First-principles data

| formula | symmetry | case | method | formation energy [eV atom⁻¹] |
|---|---|---|---|---|
| iron aluminum silicide (FeAl₂Si) | P6₃/mmc | without spin polarization | r²SCAN | -0.24 |
| Al₂CuSiTe₆ | C2 | - | r2SCAN+rVV10 | -0.30 |
| PrH3 | C2/m | - | r²SCAN | -0.60 |
| tantalum molybdenum oxide (TaMoO) | P2₁/c | - | r²SCAN | -1.42 |
| Ba2RuNbO6 | I41/amd | - | r²SCAN | -2.67 |
| ordered Ta₀.₂₅Nb₀.₇₅N | P6₃/mmc | - | r²SCAN | -1.30 |
| HfN₂O₇ | P2₁/m | - | r2SCAN+rVV10 | -1.31 |
| lanthanum titanium nitride (La₃Ti₄N₈) | I4/mmm | - | r²SCAN | -1.73 |
| barium titanium selenide (BaTi₂Se₅) | P2₁/m | - | r²SCAN | -1.56 |
| WNF | Imma | no spin | r²SCAN | -0.96 |
| AlBF₄S | P2₁ | - | r2SCAN+rVV10 | -2.86 |
| hafnium boride (Hf₂B) | P3̄m1 | - | r²SCAN | -0.32 |
| zinc tungsten nitride (ZnWN₂) | R3m | - | r²SCAN | -0.43 |
| GeTe₄Tm₂ | P1 | - | r2SCAN+rVV10 | -1.17 |
| B₂CaO₈Si₂ | P1̄ | - | r²SCAN | -2.83 |
| thulium lutetium osmium telluride (Tm₄LuOsTe₄) | Cm | - | r2SCAN+rVV10 | -1.20 |